| Compound | System | Theory | Remark | Result |
|---|---|---|---|---|
| hydroxylated monoclinic ZrO2(-111), with 4.5 bridging OH per nm² | reaction HfCp(OMe)3 → Hf(C5H5)(OMe)2* + OMe* (with one of the surface's OH pulled off it and onto the Hf; HfCp(OMe)3 = (cyclopentadienyl)trimethoxohafnium), 1.33 nm² cell | r2SCAN+rVV10 | - | Hf–O separation at the saddle point for the bond that forms 2.08 Å; O–Zr separation at the saddle point for the bond that forms 2.06 Å; Hf–O separation at the saddle point for the bond that breaks 3.00 Å; lower bound on the saddle-point imaginary frequency 35 cm^-1 |
| bare a-Al2O3 | reaction Hf(NEtMe)4 → Hf(NEtMe)3* + NEtMe* (Hf(NEtMe)4 = tetrakis(ethylmethylamido)hafnium), A = 1.11 nm² per cell | r2SCAN+rVV10 | an unconfirmed saddle; crowded by its periodic images; one patch of a glass that a learned potential made | Hf–O separation at the saddle point for the bond that forms 2.19 Å; N–Al separation at the saddle point for the bond that forms 1.87 Å; Hf–N separation at the saddle point for the bond that breaks 4.04 Å; lower bound on the saddle-point imaginary frequency 87 cm^-1 |
| clean Ru(0001) | reaction Hf(OiPr)4 → Hf(OiPr)3* + OiPr* (Hf(OiPr)4 = tetraisopropoxohafnium), A = 1.57 nm² per cell | r2SCAN+rVV10 | the saddle may be that of another motion | Hf–O separation at the saddle point for the bond that breaks 3.51 Å; lower bound on the saddle-point imaginary frequency 96 cm^-1 |
| clean Cu(111) | reaction Hf(OtBu)4 → Hf(OtBu)3* + OtBu* (Hf(OtBu)4 = tetrakis(tert-butoxo)hafnium), A = 1.48 nm² per cell | r2SCAN+rVV10 | crowded by its periodic images | Hf–O separation at the saddle point for the bond that breaks 3.09 Å; lower bound on the saddle-point imaginary frequency 57 cm^-1; ZPE correction to the transition-state energy, relative to the separated reactants -0.06 eV |
| bare α-quartz SiO2(0001), closed by siloxane bridges | reaction Hf(NEtMe)4 → Hf(NEtMe)3* + NEtMe* (dissociative adsorption), A = 1.44 nm² per surface cell | r2SCAN+rVV10 | - | R(Hf-O) in the transition-state geometry, new bond 2.05 Å; R(N-Si) in the transition-state geometry, new bond 1.73 Å; transition-state interatomic distance of the Hf–N bond broken in the reaction 3.88 Å; transition-state interatomic distance of the O–Si bond broken in the reaction 2.68 Å; lower bound on the imaginary mode frequency at the first-order saddle point 37 cm^-1 |
| amorphous WO3 with 4.1 OH per nm² (a model of tungsten's native oxide) | reaction Hf(NMe2)4 → Hf(NMe2)3* + NMe2* (Hf(NMe2)4 = tetrakis(dimethylamido)hafnium), 1.46 nm² cell | r2SCAN+rVV10 | one patch of a glass that a learned potential made | Hf–O separation at the saddle point for the bond that forms 2.08 Å; N–W separation at the saddle point for the bond that forms 2.04 Å; Hf–N separation at the saddle point for the bond that breaks 2.93 Å; lower bound on the saddle-point imaginary frequency 23 cm^-1 |
| amorphous MoO3 with an OH density of 4.1 nm⁻², as a model of native Mo oxide | reaction HfCp(NMe2)3 → Hf(C5H5)(NMe2)2* + NMe2* (HfCp(NMe2)3 = (cyclopentadienyl)tris(dimethylamido)hafnium), A = 1.46 nm² per cell | r2SCAN+rVV10 | one patch of a glass that a learned potential made | Hf–O separation at the saddle point for the bond that forms 2.09 Å; N–Mo separation at the saddle point for the bond that forms 2.08 Å; Hf–N separation at the saddle point for the bond that breaks 2.95 Å; lower bound on the saddle-point imaginary frequency 81 cm^-1 |
| clean Pt(111) | reaction Hf(OtBu)4 → Hf(OtBu)3* + OtBu* (Hf(OtBu)4 = tetrakis(tert-butoxo)hafnium), A = 1.67 nm² per cell | r2SCAN+rVV10 | its electronic state is in doubt; the saddle may be that of another motion | Hf–O separation at the saddle point for the bond that breaks 3.69 Å; lower bound on the saddle-point imaginary frequency 126 cm^-1 |
| bare anatase TiO2(101) | reaction Hf(NMe2)4 → Hf(NMe2)3* + NMe2* (dissociative adsorption), 1.16 nm² cell | r2SCAN+rVV10 | crowded by its periodic images | R(Hf-O) in the transition-state geometry, new bond 2.03 Å; R(N-Ti) in the transition-state geometry, new bond 2.00 Å; transition-state interatomic distance of the Hf–N bond broken in the reaction 2.77 Å; lower bound on the imaginary mode frequency at the first-order saddle point 50 cm^-1 |
| adsorbate-free β-Ga2O3(010) | reaction Hf(NMe2)4 → Hf(NMe2)3* + NMe2* (dissociative adsorption), A = 1.37 nm² per surface cell | r2SCAN+rVV10 | the saddle may be that of another motion | R(Hf-O) in the transition-state geometry, new bond 2.00 Å; R(N-Ga) in the transition-state geometry, new bond 1.88 Å; transition-state interatomic distance of the Hf–N bond broken in the reaction 4.07 Å; lower bound on the imaginary mode frequency at the first-order saddle point 55 cm^-1 |